Computed values

compound  space group  system  method  computed E_gap [eV]  lab value
Mg2Cl3Br  Pmm2  -  HSE06+D3(BJ)  5.41  -
AuSn2Sb  R-3m  +2% equibiaxial strain in (0001)  HSE06  0.00  -
RuPtRhAl3  Amm2  -  HISS+SOC  0.00  -
GeClBr  C2/m  at 4 GPa  r2SCAN-L  2.32  -
SrO  P6_3/mmc  constrained to the BaO lattice  MN12-SX  3.20  unstrained SrO (NaCl type, Fm-3m): band gap 6.0 eV (approximate)
WV2C3  Amm2  -  HSE06  0.00  -
Sb4SSeTe4  Cm  -  rVV10  0.25  -
Ag3InAl2Se6  I-4  -  HSE06  1.79  -
MgZn2Se3  I-4m2  -  LDA (VWN)  1.42  -
ZrTiTa2Mo6  Amm2  -0.5% equibiaxial strain in (001)  HSE06  0.00  -
Y6AlGaSe4  C2/m  ε_biax = +1.5% in the (001) plane, all other strains zero  HSE06  0.00  -
Mg2Hg4Te5Se  Cm  -  LDA  0.00  -
KRbH2F4  I422  at 4 GPa  PBE0  10.28  -
CuC2N3  Cmcm  +2% biaxial strain in the (001) plane  B3LYP  4.31  -
MoVSe4  P-6m2  constrained to the MoVS4 lattice  PBEsol+DMFT  0.00  -
MgMoN2  P63/mmc  -4.5% biaxial strain in the (10-10) plane  optB88-vdW  0.68  -